DFT results

crystal & symmetry & case & method & remark & result & experiment \\
\hline
La4Sn2O & I4/mmm & - & r²SCAN, with independent particles & - & film extinction coefficient at 365 nm 2.06; film refractive index at 365 nm 2.14 & - \\
Cd$_{2}$ZnTe$_{3}$ & Imm2, No. 44 & - & HSE06 & - & calculated bandgap 1.6 eV & - \\
AgNb3O8 & Ibam & - & Boltzmann equation in r²SCAN & - & relative coherence contribution to the lattice thermal conductivity at 300 K (BTE, r2SCAN) 41.30 %; κ$_{L}$,max/κ$_{L}$,min (r2SCAN, 300 K) 1.25; r2SCAN phonon thermal conductivity κ$_{ph}$ in the direction of poorest heat conduction at 300 K 1.90 W m-1 K-1; mean relative phonon linewidth at 300 K (r2SCAN) 5.2 %; average κ$_{L}$ at 300 K (BTE, r2SCAN) 2.13 W m-1 K-1 & - \\
AgHg2AlTe4 & I-42m & - & r²SCAN+rVV10 & - & atomic volume 32 Å^3/atom & - \\
AgSn$_{2}$Sb$_{3}$ & Cc, No. 9 & - & r2SCAN & - & energy width of the hyperbolic regime 0.00 eV; chroma √(a*² + b*²) 3; lightness in CIE L*a*b* colour space 70.6; color coordinate a* -3; b* -1; solar absorptance α$_{s}$ (flat surface) 56 % & - \\
Y2CuSe & Cmcm & - & isotropic Eliashberg theory in r²SCAN & - & isotropic Eliashberg T$_{c}$ 0.0 K & - \\
HgGa4As4S & R3m & - & r²SCAN+rVV10 & - & shear modulus 40 GPa; E 101 GPa & - \\
MgMnTiO4 & Imma & - & r2SCAN & - & ρ 4.06 g/cm³; energy relative to the most stable decomposition products 70 meV per atom; cohesive energy per atom 5.80 eV/atom & - \\
LaNb$_{3}$O$_{9}$ & C2/m, No. 12 & - & HSE06 & - & calculated E$_{gap}$ with SO coupling 3.32 eV; ρ 5.14 g/cm³; energy relative to the most stable decomposition products 18 meV per atom & LaNb3O9 (perovskite): band gap 3.22 eV \\
SrGaAsO & P6$_{3}$mc, No. 186 & - & HSE06 & - & atomic volume 21 Å^3/atom & - \\
Zr3SnO8 & I-42m & (112) surface & r²SCAN+rVV10 & - & surface energy σ 1.5 J/m2 & - \\
Mg$_{2}$Ni$_{2}$Sn & P$\bar{3}$m1, No. 164 & - & r²SCAN+rVV10 & - & magnetic moment per atom 0.0 μB/atom & - \\
Mg$_{6}$Ag$_{5}$Tl & Cmmm, No. 65 & - & the Boltzmann equation for a metal (on r²SCAN's electron-phonon coupling, with PBEsol's spin-orbit correction) & - & electron MFP at 300 K (r²SCAN, incl. SOC correction if any) 16.8 nm; phonon-limited electrical resistivity at 300 K (r2SCAN, including any spin-orbit correction) 8.07 μΩ·cm; electrical resistivity of a square nanowire 8 nm wide at 300 K (r2SCAN, with any SOC correction) 18.2 μΩ·cm; Drude relaxation time at 300 K 14.3 fs; maximum-to-minimum directional resistivity ratio from r2SCAN with any spin-orbit coupling correction 1.35; electrical resistivity due to phonon scattering at 300 K in the direction of highest conductivity (r²SCAN plus any spin-orbit coupling correction) 6.99 μΩ·cm & - \\
Sr$_{3}$Mo$_{2}$O$_{9}$ & C2/c, No. 15 & - & HSE06 & - & ΔH$_{f}$ -2.5 eV/atom & - \\
Zr$_{2}$RuSi$_{2}$ & C2/m, No. 12 & - & r2SCAN & - & magnetic moment per atom 0.0 μB/atom & - \\
Ti$_{2}$VMo$_{2}$ & I4/mmm, No. 139 & - & r²SCAN+rVV10 & - & atomic volume 15 Å^3/atom & - \\
Mn$_{5}$SiB$_{2}$ & I4/mcm, No. 140 & - & r2SCAN & - & atomic volume 10 Å^3/atom & - \\
SiN$_{2}$ & Pa$\bar{3}$, No. 205 & - & HSE06 & - & calculated minimum direct energy gap 7.32 eV & - \\
Cu$_{2}$BeSnSe$_{4}$ & I$\bar{4}$, No. 82 & - & r2SCAN & - & r2SCAN electron-phonon coupling constant λ at a doping of 0.1 holes per atom 0.27; Allen–Dynes log-average phonon frequency (0.1 holes/atom, r2SCAN) 13.2 meV; T$_{c}$ (anisotropic, r2SCAN, 0.1 holes/atom) 0.0 K; superconducting T$_{c}$ at 0.1 holes/atom (r2SCAN) 0.0 K & - \\
Nd$_{2}$Co$_{3}$Al$_{9}$ & Cmcm, No. 63 & (3 1 0) surface, spin polarisation off & r2SCAN & - & work function φ 3.3 eV & - \\
MgMo$_{2}$O$_{4}$ & Fd$\bar{3}$m, No. 227 & temperature: 300 & Boltzmann equation in PET-OMat, on a structure that the potential relaxed and DFT didn't & without scattering by spins & lattice contribution to the thermal conductivity along b at 300 K (Boltzmann transport, ML interatomic potential) 42.86 W m-1 K-1; lattice thermal conductivity κ$_{L}$ in the c direction at 300 K from the phonon BTE with a machine learning interatomic potential 42.86 W m-1 K-1 & - \\
SrMn$_{2}$P$_{2}$ & I4/mmm, No. 139 & - & r²SCANh & - & calculated bandgap 1.2 eV & - \\
sphalerite-type CdTe & - & - & r²SCAN, without spin-orbit coupling, over all directions & - & electron effective mass 0.10 m₀ & electron mass 0.11 m_e (zincblende, 300 K) \\
Sc$_{4}$In$_{2}$O$_{9}$ & P$\bar{3}$c1, No. 165 & - & r2SCAN & - & ρ 5.08 g/cm³; energy relative to the most stable decomposition products 45 meV per atom; cohesive energy per atom 6.24 eV/atom & - \\